r²SCAN gives Ag₄Bi₂O₅ [Pnna, #52] an enthalpy of formation of -0.7 eV atom⁻¹.
HSE predicts that a disordered solid solution of BPₓAs₁₋ₓO₄ (x = 0.476) [I4̄, #82] has a bandgap calculated with spin–orbit coupling (SOC) of 7.36 eV, a calculated lowest direct bandgap of 7.56 eV and a calculated Eg bowing factor of 3.11 eV.